Crystal & System & Theory & Remark & ⁹¹Zr anisotropic hyperfine coupling constant b (A∥ = a + 2b) [MHz] \\
\hline
baddeleyite (zirconia) & substitutional C impurity at the O site, charge +2, spin 1, on the O site with 3 Zr at a mean 2.09 Å, about C1 symmetry, nucleus: Zr with 6 O at 2.03 to 2.32 Å and 1 C at 2.44 Å, 2.44 Å from the atom with the most spin & r2SCAN on HSE06 geometries & this charge is never the stable one; the ground state is unsure; the isotropic part lacks core polarization; in a test radical the isotropic part was over 25% off the all-electron value & -5.15 \\